Simulation summary

We ran ωB97M-V/SMD//B3LYP-D4 with 12 explicit outer waters plus a DLPNO-CCSD(T) correction found without them on the ligand exchange reaction [Pd(C₂H₃N₃)(H₂O)₃]²⁺ + C₂H₃N₃ → [Pd(C₂H₃N₃)₂(H₂O)₂]²⁺ + H₂O in water (ligand, in any protonation state: 1,2,4-triazole) (remark: the same calculation in ωB97M-V/SMD missed its lab check; the method's mean absolute error on like measurements is 2.3 log units) and found that its log10 of the stability constant at 25 °C is 10.5.